LAK on r2SCAN geometries run on amorphous In-Zn oxide (In:Zn = 5:1), In atom (bonded to 6 O; 3.84 Å from the defect) at an O vacancy holding one H (charge +1; as H on metal; the missing O was bonded to 2 In and 2 Zn; nearest metals Zn at 1.9 Å, In at 2.2 Å, In at 2.3 Å, Zn at 2.7 Å and In at 3.8 Å) (remark: such values missed their lab check, which had only other elements; a learned potential made the glass) finished: C_Q(¹¹⁵In) = -115 MHz
HSE06 ΔSCF on r2SCAN+rVV10 geometries run on hydroxylated ZnO(101̄0) surface of wurtzite with 3.0 terminal OH, 3.0 bridging OH and 3.0 H₂O molecules per nm², C atom (in C2H5Zn; bonded to 2 H, C and Zn) of the adsorbed product of the step O-H* + ZnEt2 → O-ZnEt* + C2H6, at a coverage of 0.75/nm² (remark: not checked against measurements; the product may have lower forms) finished: C 1s CLS relative to C bonded to 2 H, C and Zn in gas-phase DEZ = -0.94 eV
harmonic transition-state theory on optB88-vdW//rev-vdW-DF2 run on step CH₃CH₂OH* + Cl* → CH₃CH₂O* + HCl* on Ir(111) with a preadsorbed Cl coverage of 7.8 nm⁻², supercell area of 1.03 nm² (remark: the same calculation in rev-vdW-DF2 missed its lab check on clean surfaces' barriers; the layer rearranges into a higher form than its reference, and a lower one may exist; the barrier may be too high, as the path starts above the reactants' lowest state; the search may have missed a lower arrangement of the layer) finished: log10 of the forward rate constant in s⁻¹ at 200 °C, per site at unit coverages = -1.0, log10 of the forward rate constant in s⁻¹ at 300 °C, per site at unit coverages = 1.5, log10 of the forward rate constant in s⁻¹ at 400 °C, per site at unit coverages = 3.2, common logarithm of the rate constant of the back reaction in s⁻¹ per site, at 300 °C and unit coverages = 7.7
harmonic transition-state theory on optB88-vdW//rev-vdW-DF2 run on the reaction PCH3* → CH3* + P* on Al/Cu-terminated θ-CuAl2(101) (remark: the same calculation in rev-vdW-DF2 missed its lab check on barriers) finished: log10 of the forward rate constant in s⁻¹ at 200 °C = 0.9, log10 of the forward rate constant in s⁻¹ at 300 °C = 2.9, log10 of the forward rate constant in s⁻¹ at 400 °C = 4.4, common logarithm of the rate constant of the back reaction in s⁻¹ per site, at 300 °C and unit coverages = 1.1
rev-vdW-DF2 run on bare Ru(0001), band of the symmetric Ru-Al stretch of Al bonded to C, O and three Ru (mixed with the skeletal bend at Al bonded to C, O and three Ru; motion of the slab's own bonds; one mode per cell) at the reacting site after the step AlMe2(OiPr) → AlMe(OiPr)* + Me*, 1.0 nm² cell (remark: the product may have lower forms) finished: average interatomic distance in the bonds that stretch = 2.584 Å
r2SCAN ΔSCF run on monoclinic hafnium oxide, In on the Hf site complexed with Zr on the Hf site, charge -1, atom: O with 1 Zr at 2.01 Å, 1 Hf at 2.09 Å and 1 In at 2.12 Å, 2.0 Å from the defect (remark: such values missed their lab check) finished: O 1s BE shift referenced to the same crystallographic site in the pristine host = -0.49 eV, O 1s BE shift referenced to the mean over O sites in the pristine host = -0.74 eV, initial-state contribution to the O 1s core-level shift relative to the same site in the perfect crystal = -0.37 eV, final-state relaxation contribution to the O 1s BE shift from the perfect-lattice value at the same site = -0.12 eV
r2SCAN+rVV10 on rev-vdW-DF2 geometries run on bare anatase TiO2(101), ordered monolayer of the phosphonic acid C11H26NO3P (R-PO(OH)2 → RPO3H* + H*, R = 11-aminoundecyl, H* on a surface anion), 3.45 molecules per nm², 2 per cell (remark: this kind of calculation missed its lab check; such changes were mostly too negative) finished: ΔWF upon coating (vacuum-level offset, band bending not included) = -1.23 eV
r2SCAN+rVV10 on rescaled r2SCAN geometries run on molybdenum mononitride (space group No. 62), C at an interstitial site, metastable kick-out configuration, C on an N site with that N pushed out, coordinated by 1 N, N relaxed off-lattice, 0.52 Å from nearest ideal N site (remark: not checked against measurements) finished: E − E_min, E_min being r2SCAN's most stable C site (6 Mo neighbours, host N off its ideal sites), without zero-point correction = 0.08 eV